CdZnGa4O8 (space group F-43m) (-2.4% biaxial strain in the (110) plane) was studied in SevenNet-l3i5 (machine-learned potential), where its mean atomic volume equals 11 Å3/atom.
GeSi₅N₈ (space group R-3m) (at 6 GPa) was studied in DFT-PBE, where its volumetric change equals -2.033 %.